First-principles data

formula, case, theory, remark, one-third of the trace of the ¹⁷O hyperfine tensor [MHz], ¹⁷O hyperfine principal value (smallest in magnitude) [MHz], principal value of A(¹⁷O) with the second-largest magnitude [MHz], largest-magnitude principal value of the ¹⁷O hyperfine tensor [MHz]
amorphous-phase InGaZnO4, "O atom (neighbours Ga at 1.89 Å (which has 4 O), Zn at 1.93 Å (4 O), In at 2.02 Å (4 O); 3.0 Å from the defect) at an O vacancy holding one H (charge 0; as H on metal; the missing O was bonded to 2 In, 1 Ga and 1 Zn; nearest metals In at 1.9 Å, In at 2.1 Å, Zn at 2.2 Å, Ga at 3.3 Å and Ga at 3.4 Å)", r²SCAN, not checked against measurements; a learned potential made the glass; it may ionize in a larger cell; this form is never the stable one in HSE06, -37.6, -26.9, -27.2, -58.7